r2SCAN gives TiN (Fm-3m) ([100] tensile test under a steady hydrostatic tensile preload of 2 GPa, otherwise free to deform, stress and strain zeroed after preloading) (remark: past the first instability in r2SCAN) a ρv² of the slowest elastic wave at 10% elongation of 76.9 GPa and a ρv² of the slowest elastic wave at 12.5% elongation of 31.1 GPa.
r²SCAN+rVV10 gives Mo/Cu(111) (single adatom) (remark: this method missed its lab check on metal adatoms) an E_ads (vs. isolated atom, negative = bound) of -2.536 eV.